Simulation summary

Calculations on Ta3Nb4 (I4/mmm, No. 139) (-1.5% biaxial strain in the (110) plane) with PBEsol yield a lowest optical-branch frequency at the BZ center (negative for an imaginary mode) of 37.32 1/cm.
With PBEsol, we obtain for ordered Hg0.25Zn0.75S (P-43m, No. 215) a lowest optical-branch frequency at the BZ center (negative for an imaginary mode) of 48.87 1/cm and an average κL at 300 K of 5.309 W/(m·K).
Calculations on Cu3NbS3Se (R3m) with PBEsol yield a lowest optical-branch frequency at the BZ center (negative for an imaginary mode) of 86.71 1/cm, a mean high-frequency relative permittivity of 7.109, an average κL at 300 K of 5.862 W/(m·K), a phonon thermal conductivity perpendicular to the c-axis at 300 K of 5.473 W/(m·K), a c-axis κ_lat at 300 K of 6.638 W/(m·K) and a lattice thermal conductivity (κxx + κyy + κzz)/3 at 300 K with one isotope per element of 5.928 W/(m·K).
With PBEsol, we obtain for Ga2Al2N3P (P3m1, No. 156) a lowest optical-branch frequency at the BZ center (negative for an imaginary mode) of 70.69 1/cm.
With PBEsol, we obtain for MgSeO4 (I-4, No. 82) (+0.75% biaxial strain in the (001) plane) a lowest optical-branch frequency at the BZ center (negative for an imaginary mode) of 94.15 1/cm, a mean high-frequency relative permittivity of 2.196, a n∞ (orientational average) of 1.482 and a birefringence (ne − no) of 0.004.
With PBEsol, we obtain for Zr2Fe2Al (Immm, No. 71) a lowest optical-branch frequency at the BZ center (negative for an imaginary mode) of 138.0 1/cm.
Calculations on BN (Fmm2, No. 42) (+5.4% shear strain between [001] and [010]) with GFN1-xTB (tight binding) yield a lowest optical-branch frequency at the BZ center (negative for an imaginary mode) of 636.0 1/cm.
With HSE06, we obtain for ordered ZrTe0.75Se0.25 (C2, No. 5) a lowest optical-branch frequency at the BZ center (negative for an imaginary mode) of 97.39 1/cm.
Calculations on ZnO2 (Pa-3) (-0.5% biaxial strain in the (110) plane) with r2SCAN yield a lowest optical-branch frequency at the BZ center (negative for an imaginary mode) of 131.3 1/cm, a mean high-frequency relative permittivity of 3.791 and a n∞ (orientational average) of 1.947.
Calculations on LaInSe2 (Pmn21) with HISS yield a lowest optical-branch frequency at the BZ center (negative for an imaginary mode) of 39.75 1/cm.
Calculations on AsSO3F (P2_1/m, No. 11) with r2SCAN yield a lowest optical-branch frequency at the BZ center (negative for an imaginary mode) of -122.0 1/cm.
With r2SCAN, we obtain for MgAg2PbSe4 (I-42m, No. 121) a lowest optical-branch frequency at the BZ center (negative for an imaginary mode) of 29.77 1/cm.
Calculations on Ag3Sc2Au2Zn (P-4m2) with SevenNet-l3i5 (machine-learned potential) yield a lowest optical-branch frequency at the BZ center (negative for an imaginary mode) of 54.65 1/cm.
With PET-OMat-S (machine-learned potential), we obtain for Pd2In3 (P-3m1) (-2% uniaxial strain along [11-20]) a lowest optical-branch frequency at the BZ center (negative for an imaginary mode) of 77.03 1/cm.
With PBEsol, we obtain for ordered YSb0.2As0.8 (Immm, No. 71) (on the lattice of Sc5SbAs4) a lowest optical-branch frequency at the BZ center (negative for an imaginary mode) of 62.23 1/cm.
Calculations on Sn2GeSTe2 (P3m1, No. 156) with PBEsol yield a lowest optical-branch frequency at the BZ center (negative for an imaginary mode) of 51.62 1/cm.
With MACE-MPA-0 (machine-learned potential), we obtain for ordered HgSe0.25Te0.75 (P3m1, No. 156) a lowest optical-branch frequency at the BZ center (negative for an imaginary mode) of 19.93 1/cm.
Calculations on CdTlSbTe (R3m, No. 160) with r2SCAN yield a lowest optical-branch frequency at the BZ center (negative for an imaginary mode) of 25.73 1/cm.
With HSEsol, we obtain for CdPt5P (P4/mmm, No. 123) (on the lattice of MgPt5P) a lowest optical-branch frequency at the BZ center (negative for an imaginary mode) of 68.46 1/cm.
Calculations on In2Al2PAs3 (P3m1) (+1.2% biaxial strain in the (10-10) plane) with r2SCAN yield a lowest optical-branch frequency at the BZ center (negative for an imaginary mode) of 43.78 1/cm.
With MACE-MPA-0 (machine-learned potential), we obtain for Sr2Ca2Mg2AsP3 (Cm) a lowest optical-branch frequency at the BZ center (negative for an imaginary mode) of 70.21 1/cm.
With PET-OMat-S (machine-learned potential), we obtain for RbBrF6 (R-3m, No. 166) (+3% biaxial strain in the (10-10) plane, other dimensions held) a lowest optical-branch frequency at the BZ center (negative for an imaginary mode) of -67.17 1/cm.
With HSE06, we obtain for Ta3ZrW2 (P4/mmm, No. 123) a lowest optical-branch frequency at the BZ center (negative for an imaginary mode) of 50.91 1/cm.
With PET-MAD-S 1.6 (machine-learned potential), we obtain for Sc2In2S (R-3m, No. 166) a lowest optical-branch frequency at the BZ center (negative for an imaginary mode) of 46.35 1/cm.
Calculations on CdHg3Zn4Se8 (P3m1, No. 156) with PET-OMat-S+D3(BJ) (machine-learned potential) yield a lowest optical-branch frequency at the BZ center (negative for an imaginary mode) of 15.60 1/cm.
Calculations on Rb2PbCd2Se4 (C2/m, No. 12) with PET-MAD-S 1.6 (machine-learned potential) yield a lowest optical-branch frequency at the BZ center (negative for an imaginary mode) of 32.82 1/cm.
With PBEsol, we obtain for Ag2Cu3Zn (P4/mmm, No. 123) a lowest optical-branch frequency at the BZ center (negative for an imaginary mode) of 80.09 1/cm.
With MACE-MPA-0 (machine-learned potential), we obtain for LaRh2Si2N (I4/mmm, No. 139) a lowest optical-branch frequency at the BZ center (negative for an imaginary mode) of 80.02 1/cm.
With PBEsol, we obtain for CdSm2Y (P4mm, No. 99) a lowest optical-branch frequency at the BZ center (negative for an imaginary mode) of 66.55 1/cm.
With HSE06, we obtain for Si5C (P3m1) (-0.8% biaxial strain in the (0001) plane) a lowest optical-branch frequency at the BZ center (negative for an imaginary mode) of 107.5 1/cm.
With PET-OMAD-S (machine-learned potential), we obtain for Sr2In3Sn (Cm, No. 8) a lowest optical-branch frequency at the BZ center (negative for an imaginary mode) of 43.46 1/cm.
With r2SCAN, we obtain for BeHgMg2Te4 (R3m, No. 160) a lowest optical-branch frequency at the BZ center (negative for an imaginary mode) of 21.66 1/cm, a mean high-frequency relative permittivity of 6.754 and a n∞ (orientational average) of 2.599.